First-principles data

Calculations on a Si atom (bonded to 1 H at 1.47 Å and 3 O at 1.61 to 1.64 Å; 3.6 Å into the amorphous SiO2 from the interface) in a stack of (001)Si/SiO2 structure (model no. 3) with r2SCAN ΔSCF on HSE06 geometries (remark: atoms' shifts narrowly missed their lab check; one small model of the interface; the frozen core made Si's shifts 12% too large in test molecules; includes this model's interface dipole) yield a core-level Si 2p binding-energy shift (relative to the mean line inside the Si) of 3.75 eV.
With PBEsol ΔSCF on HSE06 geometries, we obtain for a Si atom (bonded to 4 O at 1.61 to 1.64 Å; 6.1 Å into the amorphous SiO2 from the interface at the Si face (0001) of 4H-SiC) in a stack of nitrided SiO2 film on the polar 4H-SiC surfaces (remark: atoms' shifts narrowly missed their lab check; one small model of the interface; the frozen core made Si's shifts 12% too large in test molecules; includes this model's interface dipole) a core-level Si 2p binding-energy shift (relative to the mean line inside the 4H-SiC) of 2.63 eV, an initial-state part of the Si 2p shift (relative to the mean line inside the 4H-SiC) of 1.06 eV and a final-state (screening) part of the Si 2p shift (relative to the mean line inside the 4H-SiC) of 1.57 eV.